Relaxed structures from a DFT study of OH on Te's site in free-standing monolayer GaTe

They can include metastable forms and reference structures, such as a clean host or a free molecule. Learned potentials proposed many of the starting structures, and made any amorphous part.

A slab (Ga72HOTe71, charge -1), relaxed in r2SCAN+rVV10:
145
Lattice="24.3866 0 0 -12.1933 21.1194 0 0 0 21" pbc="T T F"
Te 4.191 2.319 7.83
Te 0.06 2.438 7.817
Te 2.068 5.956 7.826
Te 8.212 2.35 7.948
Te 6.143 5.906 7.941
Te 16.286 2.347 8.028
Te 12.245 2.354 7.992
Te -2.046 5.834 8.046
Te 10.204 5.901 7.988
Te 14.253 5.894 8.03
Te 18.301 5.882 8.046
Te -0.004 9.388 8.003
Te 4.097 9.42 8.004
Te 8.165 9.442 8.013
Te 12.219 9.438 8.046
Te -2.032 12.9 8.049
Te 2.041 12.908 8.032
Te -4.059 16.422 8.042
Te 0.012 16.417 8.041
Te -6.066 19.944 8
Te -2.001 19.936 8.006
Te 2.056 19.939 8.029
Te 20.338 2.318 8.093
Te -4.065 9.385 8.069
Te 16.268 9.424 8.065
Te -6.106 12.936 8.086
Te 6.123 12.944 8.051
Te 10.187 12.972 8.08
Te 14.229 12.967 8.089
Te 4.085 16.43 8.064
Te -8.153 16.488 8.096
Te 8.165 16.49 8.12
Te 12.185 16.508 8.123
Te 6.127 19.948 8.087
Te -10.175 20.042 8.068
Te 10.225 20.038 8.211
Ga 2.179 3.596 9.059
Ga 8.156 0.014 9.237
Ga 6.15 3.53 9.152
Ga 10.21 3.54 9.231
Ga 0.041 7.009 9.21
Ga 4.069 7.033 9.193
Ga 8.157 7.073 9.231
Ga 12.214 0.009 9.262
Ga 16.271 0.004 9.303
Ga 4.109 0.053 9.255
Ga -1.915 3.454 9.25
Ga 14.257 3.533 9.271
Ga 18.309 3.529 9.296
Ga -4.044 7.027 9.318
Ga 12.217 7.075 9.276
Ga 16.276 7.064 9.303
Ga -2.015 10.549 9.301
Ga 2.039 10.547 9.264
Ga -6.084 10.581 9.332
Ga 6.116 10.583 9.281
Ga 10.181 10.61 9.302
Ga 14.24 10.61 9.323
Ga -8.129 14.142 9.349
Ga -4.049 14.088 9.318
Ga 0.008 14.07 9.298
Ga 4.069 14.079 9.306
Ga 8.14 14.125 9.339
Ga -6.076 17.628 9.304
Ga -2.022 17.6 9.286
Ga 2.041 17.598 9.301
Ga 20.318 0.002 9.43
Ga 0.06 0.224 9.409
Ga 12.206 14.158 9.358
Ga 6.098 17.613 9.358
Ga -10.172 17.723 9.351
Ga 10.176 17.678 9.442
Ga 2.116 3.245 11.458
Ga 0.659 1.218 11.583
Ga 6.185 3.537 11.578
Ga 0.032 6.927 11.637
Ga 4.013 6.917 11.623
Ga 4.129 0.04 11.697
Ga 8.153 0.015 11.664
Ga 12.193 0.006 11.687
Ga 22.323 3.298 11.692
Ga 10.207 3.54 11.655
Ga 14.233 3.533 11.696
Ga 18.242 3.53 11.717
Ga 20.358 6.965 11.745
Ga 8.148 7.07 11.656
Ga 12.207 7.073 11.702
Ga 16.27 7.066 11.73
Ga -2.007 10.511 11.726
Ga 2.028 10.504 11.689
Ga 6.083 10.526 11.706
Ga 10.175 10.608 11.729
Ga 14.237 10.612 11.75
Ga -4.047 14.075 11.744
Ga 0.003 14.051 11.724
Ga 4.052 14.051 11.733
Ga -6.082 17.626 11.729
Ga -2.031 17.596 11.713
Ga 2.025 17.587 11.727
Ga 4.039 21.107 11.728
Ga -6.078 10.568 11.759
Ga 8.109 14.099 11.764
Ga -8.142 14.17 11.776
Ga 12.203 14.176 11.784
Ga 6.077 17.593 11.786
Ga -10.232 17.832 11.777
Ga 10.138 17.725 11.869
Ga 8.111 21.036 11.86
O -0.864 2.005 12.538
Te 2.001 5.605 12.811
H 22.996 1.271 12.914
Te 4.204 2.409 12.869
Te 8.182 2.374 12.893
Te 12.205 2.359 12.943
Te -1.963 5.712 12.919
Te 6.121 5.863 12.867
Te 10.169 5.882 12.925
Te 0.023 9.277 12.935
Te 4.046 9.279 12.908
Te -2.027 19.957 12.944
Te -10.233 20.269 12.93
Te 16.227 2.347 12.978
Te 20.225 2.345 13
Te 14.227 5.881 12.962
Te 18.281 5.867 12.996
Te -4.037 9.342 12.988
Te 8.143 9.393 12.955
Te 12.202 9.412 12.98
Te 16.261 9.408 13.002
Te 2.024 12.847 12.97
Te -6.096 12.937 13.003
Te -2.019 12.866 12.986
Te 6.076 12.863 12.986
Te 10.168 12.945 13.006
Te 14.229 12.955 13.023
Te -4.055 16.429 12.987
Te -0.009 16.406 12.974
Te 4.031 16.391 13.001
Te 8.101 16.416 13.043
Te -8.164 16.558 12.99
Te 1.996 19.943 12.971
Te 5.998 19.93 13.046
Te -6.047 19.976 12.958
Te 12.207 16.52 13.054
Te 10.067 19.964 13.183

A slab (Ga72HOTe71, charge -1), relaxed in r2SCAN+rVV10:
145
Lattice="24.3866 0 0 -12.1933 21.1194 0 0 0 21" pbc="T T F"
Te 12.211 2.346 8.046
Te 20.324 2.325 8.038
Te 0.103 2.408 8.02
Te 4.113 2.355 7.96
Te 8.159 2.354 8.042
Te 2.062 5.904 7.963
Te 6.121 5.882 8.025
Te 10.191 5.879 8.045
Te 4.084 9.41 8.042
Te 8.154 9.408 8.045
Te 6.104 12.923 8.047
Te 6.067 19.93 8.046
Te 10.143 19.96 8.039
Te 16.266 2.342 8.056
Te -2.007 5.823 8.11
Te 14.253 5.874 8.072
Te 18.318 5.864 8.092
Te -4.052 9.357 8.122
Te -0.005 9.364 8.079
Te 12.221 9.404 8.075
Te 16.279 9.391 8.103
Te -6.101 12.905 8.125
Te -2.046 12.893 8.089
Te 2.018 12.895 8.066
Te 10.18 12.929 8.073
Te 14.239 12.924 8.104
Te -4.083 16.422 8.089
Te -0.022 16.415 8.073
Te 4.044 16.412 8.055
Te 8.128 16.437 8.056
Te -8.15 16.454 8.122
Te 12.205 16.454 8.093
Te -2.05 19.941 8.066
Te 2.009 19.936 8.054
Te -10.186 19.993 8.11
Te -6.119 19.954 8.079
Ga 8.111 0.016 9.316
Ga 12.176 0.002 9.312
Ga -0.04 0.105 9.289
Ga 4.061 0.084 9.324
Ga -1.964 3.435 9.288
Ga 6.096 3.52 9.274
Ga 10.179 3.527 9.302
Ga 14.236 3.516 9.314
Ga 18.312 3.5 9.317
Ga 0.069 6.996 9.325
Ga 4.063 7.04 9.275
Ga 8.143 7.049 9.291
Ga 12.212 7.047 9.319
Ga 16.285 7.034 9.346
Ga 2.037 10.538 9.316
Ga 6.11 10.573 9.302
Ga 10.176 10.574 9.32
Ga -0.008 14.067 9.334
Ga 4.057 14.065 9.312
Ga 8.13 14.092 9.315
Ga 12.201 14.108 9.346
Ga -2.048 17.6 9.334
Ga 2.016 17.591 9.316
Ga 6.078 17.588 9.306
Ga 10.154 17.63 9.318
Ga 4.044 21.111 9.306
Ga 8.103 21.106 9.302
Ga 2.192 3.612 9.447
Ga -4.019 6.997 9.373
Ga -6.074 10.549 9.375
Ga -2.013 10.545 9.354
Ga 14.244 10.572 9.351
Ga -8.128 14.106 9.375
Ga -4.06 14.083 9.36
Ga -6.1 17.624 9.354
Ga -10.176 17.663 9.375
Ga 8.095 0.023 11.744
Ga 12.164 0.002 11.739
Ga 24.13 0.16 11.709
Ga 22.36 3.22 11.709
Ga 6.086 3.527 11.703
Ga 10.176 3.524 11.727
Ga 14.226 3.514 11.739
Ga 18.284 3.493 11.743
Ga 4.062 7.026 11.704
Ga 12.213 7.046 11.746
Ga 8.146 7.051 11.716
Ga 2.035 10.52 11.744
Ga 6.106 10.57 11.727
Ga 10.176 10.576 11.746
Ga 4.05 14.054 11.739
Ga 8.123 14.085 11.74
Ga 2.009 17.587 11.742
Ga 6.062 17.572 11.732
Ga 10.134 17.61 11.744
Ga 4.022 21.105 11.731
Ga 8.048 21.074 11.734
Ga 4.026 0.122 11.757
Ga -3.969 6.922 11.801
Ga 0.084 6.945 11.757
Ga 16.292 7.031 11.772
Ga -6.063 10.531 11.802
Ga -2.008 10.528 11.778
Ga 14.245 10.572 11.777
Ga -8.137 14.125 11.802
Ga -4.061 14.082 11.786
Ga -0.009 14.061 11.76
Ga 12.202 14.116 11.773
Ga -6.112 17.637 11.778
Ga -2.053 17.602 11.761
Ga -10.216 17.745 11.802
Ga 1.806 3.382 11.904
O -0.807 1.884 12.469
H 0.072 2.39 12.518
Te 12.198 2.348 12.998
Te 16.243 2.328 12.995
Te 20.264 2.278 13.017
Te 4.111 2.423 13.025
Te 8.144 2.376 12.973
Te -1.915 5.636 12.97
Te 18.314 5.827 13.025
Te 2.118 5.863 13.021
Te 6.122 5.882 12.952
Te 10.176 5.875 12.984
Te 14.24 5.859 13.005
Te -4.02 9.314 13.034
Te 0.014 9.325 13.003
Te 4.096 9.384 12.973
Te 8.143 9.397 12.984
Te 12.203 9.393 13.01
Te 16.269 9.377 13.039
Te -6.095 12.908 13.04
Te -2.031 12.887 13.033
Te 2.025 12.876 13.001
Te 6.099 12.91 12.998
Te 10.162 12.925 13.005
Te 14.222 12.923 13.04
Te -4.08 16.437 13.033
Te -0.017 16.417 13.008
Te 4.037 16.401 12.995
Te 8.105 16.425 12.996
Te -8.17 16.503 13.034
Te 12.171 16.47 13.026
Te 1.996 19.936 12.995
Te 6.027 19.907 12.996
Te 10.073 19.934 13.017
Te -6.143 19.989 13.002
Te -2.062 19.956 13
Te -10.302 20.168 12.97

A slab (Ga72HOTe71, charge -1), relaxed in HSE06:
145
Lattice="24.5458 0 0 -12.2729 21.2573 0 0 0 21" pbc="T T F"
Te 20.449 2.337 8.013
Te 0.101 2.419 8.003
Te 4.137 2.368 7.953
Te 8.209 2.367 8.032
Te 12.287 2.359 8.029
Te 16.367 2.355 8.035
Te 2.074 5.94 7.953
Te 6.157 5.916 8.017
Te 10.255 5.915 8.03
Te 4.109 9.467 8.031
Te 8.205 9.465 8.03
Te 6.142 13.004 8.029
Te 4.068 16.516 8.036
Te 8.179 16.539 8.036
Te 2.019 20.064 8.036
Te 6.103 20.056 8.025
Te 10.204 20.082 8.013
Te -2.018 5.862 8.093
Te 14.344 5.91 8.054
Te 18.437 5.901 8.072
Te -4.079 9.417 8.104
Te -0.005 9.423 8.068
Te 12.299 9.462 8.057
Te 16.385 9.451 8.085
Te -6.14 12.988 8.108
Te -2.059 12.976 8.074
Te 2.03 12.976 8.051
Te 10.246 13.009 8.054
Te 14.332 13.006 8.086
Te -4.111 16.528 8.075
Te -0.023 16.52 8.056
Te -8.202 16.559 8.106
Te 12.285 16.558 8.074
Te -10.249 20.12 8.095
Te -6.16 20.084 8.07
Te -2.066 20.07 8.052
Ga 8.164 0.014 9.299
Ga 12.254 0 9.289
Ga -0.043 0.099 9.25
Ga 4.087 0.086 9.31
Ga -1.98 3.454 9.25
Ga 6.131 3.539 9.259
Ga 10.244 3.547 9.28
Ga 14.326 3.537 9.288
Ga 18.427 3.521 9.287
Ga -4.046 7.041 9.348
Ga 0.072 7.038 9.308
Ga 4.085 7.082 9.259
Ga 8.194 7.092 9.271
Ga 12.29 7.091 9.295
Ga 16.39 7.078 9.319
Ga -6.114 10.616 9.35
Ga -2.027 10.612 9.332
Ga 2.049 10.605 9.297
Ga 6.148 10.639 9.28
Ga 10.241 10.64 9.295
Ga 14.336 10.638 9.326
Ga -4.087 14.173 9.337
Ga -0.009 14.157 9.311
Ga 4.082 14.154 9.288
Ga 8.181 14.18 9.288
Ga 12.28 14.197 9.32
Ga -6.142 17.737 9.334
Ga -2.062 17.713 9.311
Ga 2.028 17.703 9.291
Ga 6.116 17.699 9.278
Ga 10.218 17.739 9.288
Ga 4.068 21.247 9.278
Ga 8.155 21.241 9.269
Ga -8.181 14.196 9.351
Ga -10.243 17.774 9.351
Ga 2.208 3.636 9.461
Ga 12.244 0 11.742
Ga 24.283 0.142 11.696
Ga 22.493 3.243 11.696
Ga 6.127 3.547 11.716
Ga 10.243 3.545 11.732
Ga 14.318 3.535 11.74
Ga 18.399 3.514 11.74
Ga 4.09 7.074 11.715
Ga 8.198 7.094 11.722
Ga 12.291 7.089 11.747
Ga 6.146 10.639 11.731
Ga 10.24 10.641 11.747
Ga 4.077 14.145 11.741
Ga 8.175 14.174 11.74
Ga 2.022 17.7 11.743
Ga 6.101 17.684 11.73
Ga 10.198 17.719 11.741
Ga 4.048 21.241 11.73
Ga 8.098 21.208 11.728
Ga 8.149 0.023 11.753
Ga 4.052 0.126 11.77
Ga -3.997 6.968 11.802
Ga 0.09 6.988 11.767
Ga 16.396 7.074 11.772
Ga -6.103 10.599 11.804
Ga -2.021 10.595 11.783
Ga 2.049 10.588 11.751
Ga 14.336 10.638 11.778
Ga -8.19 14.214 11.805
Ga -4.088 14.173 11.79
Ga -0.009 14.152 11.764
Ga 12.279 14.204 11.773
Ga -2.066 17.715 11.765
Ga -6.152 17.751 11.785
Ga -10.281 17.854 11.804
Ga 1.81 3.406 11.968
O -0.83 1.882 12.428
H 0.026 2.376 12.56
Te 16.349 2.341 12.988
Te 20.39 2.289 13.007
Te 4.16 2.43 13.047
Te 8.203 2.39 12.975
Te 12.28 2.362 12.994
Te -1.932 5.672 12.963
Te 2.139 5.929 13.046
Te 6.163 5.92 12.955
Te 10.244 5.912 12.981
Te 14.333 5.895 12.999
Te 18.432 5.862 13.017
Te -4.048 9.375 13.03
Te 0.012 9.387 13.002
Te 16.374 9.435 13.032
Te 4.126 9.45 12.974
Te 8.196 9.457 12.981
Te 12.282 9.452 13.004
Te -6.136 12.99 13.035
Te -2.045 12.971 13.028
Te 2.039 12.962 12.998
Te 6.139 12.995 12.993
Te 10.227 13.006 12.999
Te 14.314 13.004 13.033
Te -4.106 16.542 13.029
Te -0.016 16.523 13.004
Te 4.064 16.508 12.989
Te 8.157 16.529 12.988
Te -8.223 16.606 13.031
Te 12.247 16.573 13.018
Te 6.067 20.036 12.986
Te -6.182 20.116 13.004
Te -2.073 20.084 12.999
Te 2.011 20.065 12.989
Te 10.132 20.056 13.008
Te -10.371 20.291 12.964

A slab (Ga72HOTe71, charge -2, net moment 1 μB), relaxed in r2SCAN+rVV10:
145
Lattice="24.3866 0 0 -12.1933 21.1194 0 0 0 21" pbc="T T F"
Te -0.013 2.345 7.838
Te 4.05 2.347 8.138
Te 20.308 2.343 8.107
Te -2.042 5.869 8.108
Te 2.027 5.932 8.067
Te -0.023 9.418 8.142
Te -10.175 19.946 8.136
Te 6.051 19.937 8.136
Te 10.097 19.907 8.057
Te 8.101 2.349 8.231
Te 16.247 2.347 8.194
Te 12.172 2.356 8.208
Te 6.077 5.866 8.19
Te 10.148 5.862 8.215
Te 14.207 5.863 8.205
Te 18.282 5.862 8.162
Te -4.076 9.379 8.198
Te 4.054 9.39 8.204
Te 8.112 9.387 8.207
Te 12.179 9.383 8.225
Te 16.243 9.388 8.203
Te -6.122 12.903 8.205
Te -2.054 12.916 8.184
Te 2.011 12.911 8.184
Te 6.087 12.901 8.196
Te 10.142 12.903 8.201
Te 14.215 12.903 8.209
Te -8.152 16.433 8.223
Te -4.094 16.438 8.198
Te -0.026 16.431 8.207
Te 4.04 16.426 8.179
Te 8.114 16.419 8.199
Te 12.175 16.428 8.182
Te 2.003 19.946 8.182
Te -6.128 19.956 8.199
Te -2.067 19.951 8.199
Ga 24.298 0.056 9.247
Ga 1.931 3.557 9.248
Ga -1.948 3.464 9.281
Ga 18.319 3.51 9.415
Ga -0.011 7.05 9.392
Ga 4.027 7.023 9.448
Ga 20.338 7.003 9.418
Ga -2.038 10.565 9.436
Ga 2.003 10.559 9.437
Ga -0.02 14.075 9.449
Ga 4.047 14.081 9.449
Ga 2.018 17.604 9.447
Ga 6.075 17.611 9.43
Ga 10.15 17.63 9.438
Ga 14.187 17.64 9.446
Ga 4.049 21.108 9.431
Ga 8.11 21.109 9.384
Ga 3.997 0.03 9.473
Ga 12.167 -0.002 9.458
Ga 6.03 3.518 9.455
Ga 10.137 3.516 9.479
Ga 14.218 3.513 9.462
Ga 8.1 7.033 9.467
Ga 12.18 7.03 9.472
Ga 16.261 7.028 9.451
Ga 6.078 10.561 9.467
Ga 10.138 10.563 9.467
Ga 14.218 10.561 9.469
Ga 18.283 10.553 9.462
Ga -4.085 14.088 9.457
Ga 8.111 14.081 9.462
Ga 12.176 14.092 9.458
Ga 16.241 14.086 9.472
Ga -6.119 17.624 9.465
Ga -2.063 17.607 9.459
Ga -4.105 21.111 9.468
H 1.804 1.293 11.052
Ga 0.257 0.528 11.597
Ga 1.694 3.007 11.594
Ga -1.679 3.307 11.715
Ga 18.405 3.497 11.842
Ga -3.994 6.935 11.844
Ga 0.039 6.996 11.827
Ga 8.178 21.094 11.82
Ga 4.012 0.018 11.914
Ga 12.179 -0.001 11.891
Ga 5.968 3.51 11.886
Ga 10.126 3.51 11.907
Ga 14.244 3.507 11.892
Ga 3.939 6.93 11.877
Ga 8.082 7.027 11.899
Ga 12.181 7.026 11.899
Ga 16.28 7.017 11.885
Ga -6.084 10.535 11.891
Ga -2.023 10.542 11.862
Ga 2.003 10.54 11.867
Ga 6.055 10.545 11.894
Ga 10.135 10.565 11.895
Ga 14.222 10.562 11.896
Ga -4.08 14.077 11.89
Ga -0.017 14.067 11.877
Ga 4.047 14.08 11.882
Ga 8.114 14.108 11.889
Ga 12.172 14.11 11.89
Ga 16.24 14.099 11.901
Ga -6.119 17.621 11.892
Ga -2.061 17.606 11.889
Ga 2.026 17.605 11.875
Ga 6.09 17.621 11.859
Ga 10.185 17.749 11.868
Ga 14.163 17.699 11.876
Ga -4.104 21.113 11.896
Ga 4.076 21.107 11.857
O -0.08 2.378 12.201
Te 20.507 2.342 13.013
Te -1.943 5.692 13.017
Te 1.942 5.67 13.029
Te 10.275 20.107 13.025
Te 8.055 2.35 13.127
Te 16.326 2.34 13.094
Te 3.889 2.382 13.112
Te 18.332 5.832 13.119
Te 6.035 5.855 13.136
Te 14.228 5.858 13.146
Te -4.034 9.315 13.095
Te 4.016 9.33 13.102
Te -0.016 9.352 13.112
Te 8.102 9.388 13.15
Te 12.18 9.385 13.14
Te 16.258 9.375 13.146
Te -6.113 12.894 13.15
Te -2.043 12.886 13.136
Te 2.012 12.891 13.131
Te 6.083 12.907 13.143
Te 10.139 12.916 13.146
Te 14.208 12.913 13.149
Te -4.089 16.429 13.15
Te -0.013 16.425 13.121
Te 4.061 16.439 13.129
Te -8.178 16.472 13.121
Te 8.146 16.484 13.093
Te 12.163 16.469 13.126
Te 2.038 19.951 13.133
Te 6.112 19.962 13.104
Te -10.289 20.059 13.107
Te 12.188 2.351 13.152
Te 10.14 5.863 13.155
Te -6.121 19.948 13.162
Te -2.055 19.951 13.151

A slab (Ga72HOTe71, charge -2, net moment 1 μB), relaxed in r2SCAN+rVV10:
145
Lattice="24.3866 0 0 -12.1933 21.1194 0 0 0 21" pbc="T T F"
Te 16.259 2.336 8.028
Te 20.308 2.323 8.005
Te 0.065 2.384 7.982
Te 4.079 2.383 8.02
Te 8.152 2.351 8.011
Te 12.204 2.35 8
Te 2.071 5.859 8.023
Te 6.128 5.884 7.982
Te 10.204 5.874 7.999
Te 14.252 5.867 8.018
Te -0.003 9.365 8.039
Te 4.08 9.402 8.012
Te 8.157 9.418 8
Te 12.227 9.406 8.046
Te -2.041 12.883 8.046
Te 2.009 12.887 8.021
Te 6.105 12.912 8.002
Te 10.176 12.928 8.02
Te -4.088 16.43 8.045
Te -0.022 16.412 8.046
Te 4.038 16.418 8.014
Te 8.121 16.431 8.028
Te -2.057 19.936 8.02
Te 2.015 19.926 8.014
Te 6.067 19.927 8.02
Te 10.135 19.944 8.005
Te -6.114 19.953 8.036
Te -2.013 5.82 8.061
Te 18.324 5.853 8.052
Te -4.051 9.351 8.099
Te 16.279 9.397 8.056
Te -6.109 12.899 8.071
Te 14.246 12.919 8.055
Te -8.152 16.455 8.095
Te 12.198 16.461 8.05
Te -10.19 19.986 8.059
Ga 4.056 0.046 9.303
Ga 8.115 0.008 9.283
Ga 24.34 0.058 9.281
Ga 22.381 3.449 9.282
Ga 6.12 3.545 9.257
Ga 10.183 3.53 9.259
Ga 14.23 3.519 9.273
Ga 18.303 3.497 9.293
Ga -4.021 6.985 9.346
Ga 0.035 7.007 9.307
Ga 4.099 7.046 9.258
Ga 12.226 7.043 9.278
Ga 16.287 7.033 9.303
Ga 8.161 7.057 9.251
Ga -2.013 10.544 9.32
Ga 2.032 10.541 9.285
Ga -6.079 10.552 9.338
Ga 6.116 10.571 9.26
Ga 10.18 10.585 9.279
Ga 14.255 10.577 9.312
Ga -8.126 14.098 9.336
Ga -4.067 14.078 9.318
Ga -0.011 14.059 9.297
Ga 4.054 14.064 9.272
Ga 8.131 14.083 9.274
Ga 12.203 14.108 9.304
Ga -6.102 17.623 9.317
Ga -2.055 17.6 9.297
Ga 2.018 17.59 9.284
Ga 6.072 17.587 9.279
Ga 10.148 17.62 9.292
Ga -10.186 17.663 9.343
Ga -0.016 21.117 9.271
Ga 4.044 21.103 9.279
Ga 8.105 21.105 9.301
Ga 2.074 3.542 9.374
Ga 8.102 0.012 11.713
Ga 4.023 0.075 11.736
Ga 24.073 0.263 11.69
Ga 22.424 3.115 11.69
Ga 10.191 3.532 11.685
Ga 14.222 3.517 11.7
Ga 18.28 3.48 11.72
Ga 6.15 3.556 11.682
Ga 0.043 6.963 11.74
Ga 12.232 7.044 11.706
Ga 16.303 7.032 11.739
Ga 4.123 7.067 11.683
Ga 8.174 7.065 11.686
Ga -2.01 10.528 11.747
Ga 2.028 10.527 11.715
Ga 6.122 10.578 11.686
Ga 10.183 10.591 11.708
Ga 14.258 10.579 11.739
Ga -0.014 14.053 11.727
Ga 4.047 14.055 11.709
Ga 8.125 14.077 11.702
Ga 12.21 14.122 11.74
Ga -6.113 17.634 11.743
Ga -2.061 17.599 11.726
Ga 2.009 17.585 11.711
Ga 6.056 17.574 11.708
Ga 10.123 17.609 11.718
Ga -0.027 21.116 11.708
Ga 4.024 21.095 11.708
Ga 8.067 21.083 11.746
Ga 2.069 3.539 11.81
Ga -3.946 6.888 11.777
Ga -6.062 10.533 11.769
Ga -8.134 14.123 11.767
Ga -4.068 14.077 11.754
Ga -10.232 17.775 11.774
O -0.909 1.821 12.382
H 0.93 2.883 12.61
Te 8.17 2.374 12.943
Te -1.902 5.608 12.948
Te 6.152 5.897 12.949
Te 4.108 9.407 12.944
Te -10.316 20.186 12.943
Te 16.226 2.326 12.959
Te 20.237 2.298 13.004
Te 4.174 2.414 12.977
Te 12.194 2.355 12.962
Te 18.321 5.817 12.996
Te 2.146 5.924 12.977
Te 10.199 5.872 12.953
Te 14.246 5.856 12.976
Te -4.016 9.301 12.987
Te 0.012 9.341 12.987
Te 8.152 9.415 12.955
Te 12.212 9.397 12.96
Te 16.269 9.386 13.01
Te -6.104 12.903 13.018
Te -2.031 12.879 13.004
Te 2.016 12.875 12.978
Te 6.105 12.901 12.963
Te 10.162 12.929 12.979
Te 14.232 12.917 13.012
Te -4.088 16.441 13.002
Te -0.022 16.413 12.966
Te 4.028 16.403 12.972
Te 8.097 16.408 12.959
Te -8.178 16.51 12.985
Te 12.168 16.478 12.997
Te -2.065 19.948 12.977
Te 1.996 19.924 12.973
Te 6.02 19.9 12.978
Te 10.079 19.895 13.003
Te -6.128 19.978 12.984

A slab (Ga72HOTe71, charge -2, net moment 1 μB), relaxed in r2SCAN+rVV10:
145
Lattice="24.3866 0 0 -12.1933 21.1194 0 0 0 21" pbc="T T F"
Te 20.207 2.304 7.811
Te -0.058 2.424 7.811
Te -2.059 5.953 7.824
Te 16.178 2.334 7.936
Te 18.254 5.903 7.932
Te 8.105 2.33 8.021
Te 12.156 2.337 7.976
Te 2.056 5.827 8.038
Te 10.143 5.891 8.021
Te 14.19 5.893 7.993
Te -4.093 9.408 7.991
Te 0.02 9.376 7.987
Te 12.171 9.424 8.035
Te 16.237 9.429 7.996
Te -2.028 12.906 8.024
Te -0.005 16.4 8.03
Te 4.076 16.408 8.027
Te -2.047 19.929 8.038
Te 2.012 19.933 7.999
Te 6.074 19.935 8.007
Te 4.059 2.301 8.088
Te 6.093 5.871 8.051
Te 4.07 9.367 8.056
Te 8.133 9.409 8.051
Te -6.115 12.937 8.057
Te 2.043 12.892 8.056
Te 6.118 12.934 8.077
Te 10.166 12.96 8.096
Te 14.21 12.971 8.074
Te -4.068 16.417 8.054
Te -8.159 16.479 8.117
Te 8.158 16.473 8.087
Te 12.217 16.496 8.116
Te -6.116 19.942 8.086
Te 10.187 20.037 8.062
Te -10.219 20.031 8.222
Ga 22.208 3.586 9.048
Ga 18.245 3.518 9.141
Ga 16.236 0.007 9.235
Ga 20.292 0.048 9.249
Ga 1.922 3.442 9.245
Ga 14.183 3.524 9.225
Ga -0.028 7.004 9.203
Ga 20.323 7.029 9.186
Ga 16.241 7.069 9.225
Ga 12.187 0.003 9.26
Ga 6.086 3.512 9.294
Ga 10.142 3.522 9.264
Ga 4.049 7.02 9.314
Ga 8.122 7.058 9.3
Ga 12.174 7.069 9.272
Ga -2.028 10.535 9.254
Ga 2.025 10.533 9.297
Ga 6.093 10.569 9.325
Ga 10.153 10.595 9.32
Ga 14.215 10.599 9.295
Ga 18.277 10.569 9.276
Ga -8.134 14.118 9.338
Ga -4.054 14.071 9.304
Ga -0.001 14.062 9.296
Ga 4.065 14.083 9.316
Ga 8.133 14.136 9.348
Ga -2.029 17.581 9.3
Ga 2.035 17.587 9.28
Ga 6.084 17.612 9.302
Ga 10.181 17.712 9.349
Ga -4.071 21.114 9.304
Ga -0.058 0.221 9.412
Ga 12.193 14.151 9.357
Ga -6.085 17.6 9.356
Ga -10.168 17.666 9.443
Ga -8.114 21.109 9.434
Ga 22.275 3.237 11.449
Ga -0.654 1.217 11.588
Ga 18.209 3.529 11.575
Ga -0.021 6.921 11.633
Ga 20.378 6.913 11.617
Ga 12.209 0.001 11.688
Ga 16.241 0.009 11.663
Ga 20.275 0.038 11.694
Ga 2.074 3.283 11.693
Ga 6.155 3.513 11.718
Ga 10.167 3.521 11.699
Ga 14.186 3.523 11.653
Ga 4.031 6.956 11.742
Ga 8.128 7.059 11.729
Ga 12.183 7.068 11.698
Ga 16.25 7.067 11.652
Ga -2.017 10.492 11.689
Ga 2.016 10.493 11.726
Ga 18.31 10.509 11.704
Ga 10.154 10.597 11.75
Ga 14.221 10.597 11.731
Ga -4.037 14.043 11.732
Ga 0.005 14.043 11.723
Ga 4.063 14.071 11.744
Ga -2.012 17.569 11.73
Ga 2.044 17.583 11.717
Ga 6.092 17.61 11.73
Ga -4.029 21.099 11.73
Ga 6.082 10.556 11.764
Ga -8.103 14.089 11.764
Ga 8.144 14.163 11.776
Ga 12.195 14.17 11.785
Ga -6.063 17.58 11.792
Ga 10.238 17.824 11.784
Ga -10.13 17.709 11.873
Ga -8.096 21.023 11.867
O 0.872 1.991 12.544
Te -1.995 5.598 12.798
H 1.401 1.25 12.902
Te 16.211 2.361 12.896
Te 20.192 2.402 12.873
Te 1.971 5.702 12.918
Te 14.225 5.875 12.912
Te 18.275 5.86 12.865
Te -4.041 9.264 12.911
Te -0.009 9.26 12.943
Te 2.04 19.955 12.948
Te 6.062 19.971 12.946
Te 10.251 20.275 12.933
Te 4.177 2.329 13.01
Te 8.167 2.333 12.985
Te 12.196 2.343 12.956
Te 6.112 5.857 12.986
Te 10.169 5.878 12.964
Te 4.036 9.319 12.999
Te 8.137 9.392 13.011
Te 12.188 9.397 12.984
Te 16.257 9.38 12.965
Te -2.011 12.841 12.973
Te -6.067 12.853 12.977
Te 2.03 12.856 12.975
Te 6.108 12.936 13.01
Te 10.165 12.947 13.015
Te 14.228 12.942 13.01
Te -8.095 16.401 13.048
Te -4.014 16.375 13.011
Te 0.017 16.388 12.983
Te 4.072 16.416 13.001
Te 8.168 16.54 12.999
Te -1.983 19.933 12.964
Te 12.193 16.506 13.065
Te -5.982 19.923 13.054
Te -10.055 19.95 13.19
